First-principles data

Q: What does PBEsol give for orthorhombic Mn$_{2}$Fe$_{4}$Al$_{5}$Sn (Imm2)?
A: The energy of mixing from MnFe2Sn3 and MnFe2Al3 in the Cmmm structure is 0.805 meV/atom, the Poisson's ratio (Hill average) is 0.277, the longitudinal speed of sound in a polycrystal is 5.968 km/s, the transverse speed of sound in a polycrystal is 3.315 km/s and the elastic Debye temperature is 445.5 K.